## TiNbMo₂ in P4/mmm
r2SCAN results
imaginary part of the interband dielectric function at 3 eV: 19
imaginary part of the interband dielectric function at 5 eV: 16

## Ca₂Cu₅Al₅ in Pmmm
r2SCAN results
imaginary part of the interband dielectric function at 0.5 eV: 96
imaginary part of the interband dielectric function at 0.75 eV: 42
imaginary part of the interband dielectric function at 1 eV: 18
imaginary part of the interband dielectric function at 1.25 eV: 11
imaginary part of the interband dielectric function at 1.5 eV: 14
imaginary part of the interband dielectric function at 2 eV: 19

## Ca₃Cu₇Al₂ in R-3m
r2SCAN results
imaginary part of the interband dielectric function at 3 eV: 6.0
imaginary part of the interband dielectric function at 5 eV: 5.8

## MgAg₄Ga₃ in C2/m
r2SCAN results
imaginary part of the interband dielectric function at 0.5 eV: 122
imaginary part of the interband dielectric function at 0.75 eV: 69
imaginary part of the interband dielectric function at 1 eV: 51
imaginary part of the interband dielectric function at 1.25 eV: 35
imaginary part of the interband dielectric function at 1.5 eV: 24
imaginary part of the interband dielectric function at 2 eV: 16